Task: estimate the r2SCAN result for an O atom (bonded to 2 In and 1 Ga; 3.17 Å from the defect) at interstitial H (charge -1; as H on metal; nearest metals In at 1.9 Å, In at 2.0 Å, In at 3.2 Å, In at 3.4 Å and In at 3.5 Å) in amorphous In-Ga oxide (In:Ga = 3:1) (remark: such values missed their lab check; a learned potential made the glass; usually not the lowest form at this charge).
Answer: ¹⁷O quadrupole coupling constant (C_Q) 4.95 MHz and EFG asymmetry parameter η 0.82

Q: What does r2SCAN+rVV10 give for layered hexagonal (held flat) Al0.67Sc0.33N with Lu on 12.5% of the cation sites (stress-free, one quasi-random Al26Sc16Lu6N48 cell)?
A: The volume per cation is 23.25 Å³ and the axial ratio is 1.255.